Computed values

- YMgAgZn (No. 216): DFT (r2SCAN) interband ε$_{2}$ at 0.5 eV 48, interband ε$_{2}$ at 0.75 eV 41, interband ε$_{2}$ at 1 eV 29, interband ε$_{2}$ at 1.25 eV 23, interband ε$_{2}$ at 1.5 eV 18, interband ε$_{2}$ at 2 eV 7.2
- Mg$_{2}$FeRh$_{4}$Sn (No. 123): DFT (r2SCAN) volume 14.7 A^3/atom
- Ca$_{2}$Pd$_{5}$Pt$_{5}$ (No. 47): DFT (r2SCAN) calculated band gap E$_{g}$ 0.00 eV
- SrIn$_{2}$Sn$_{3}$ (No. 15): DFT (r2SCAN) calculated band gap E$_{g}$ 0.00 eV
- CsK$_{2}$HgBr$_{5}$ (No. 71): r²SCAN+rVV10 electron effective mass m$_{e}$* along the a direction 0.47 m0, electron m* (∥ b) 0.54 m0, c-axis electron effective mass 1.2 m0
- RbKCdPb (No. 40): r²SCAN shifted to the HSE06 gap + SOC calculated excess of the optical onset over the energy gap 0.26 eV, lowest photon energy with direct absorption coefficient α$_{dir}$ ≥ 10 μm⁻¹ 1.21 eV, direct absorption coefficient at 589 nm 69 per μm, ideal solar cell efficiency η (thickness L = 0.5 μm, direct absorption) 8.5 %
- Rb$_{3}$Fe$_{2}$H$_{9}$ (No. 194): DFT (r2SCAN) mean Bader basin volume V$_{Bader}$ of Rb 28.7 Å3, mean Bader basin volume V$_{Bader}$ of Fe 11.4 Å3, mean Bader basin volume V$_{Bader}$ of H 10.9 Å3
- C$_{14}$H$_{14}$INO (No. 4): r²SCAN+rVV10 N 2p orbital occupancy per atom 3.5, centre of gravity of the occupied N 2p states with respect to the top of the valence band -5.99 eV, I 5p orbital occupancy per atom 5.0, centre of gravity of the occupied I 5p states with respect to the top of the valence band -2.01 eV
- C$_{4}$H$_{14}$F$_{4}$N$_{2}$O$_{2}$V (No. 2): r²SCAN+rVV10 hydrostatic pressure coefficient of the energy gap -40.6 meV/GPa, calculated band-gap deformation potential dE_g/d ln V 1.15 eV, B 28.4 GPa
- Ba2Te3O8 (C2/c): r²SCAN+rVV10 B 12.9 GPa
- NaGaBr$_{4}$ (No. 62): r²SCAN+rVV10 d$_{NN}$(Ga–Br) 2.32 Å, d$_{NN}$(Na–Br) 2.93 Å
- Zr$_{8}$ZnC$_{4}$ (No. 87): DFT (r2SCAN) Zr 4d orbital occupancy per atom 2.9, occupied Zr 4d band center relative to the Fermi level -2.08 eV, Zn 3d orbital occupancy per atom 10, occupied Zn 3d band center relative to the Fermi level -6.68 eV, C 2p orbital occupancy per atom 3.3, occupied C 2p band center relative to the Fermi level -3.10 eV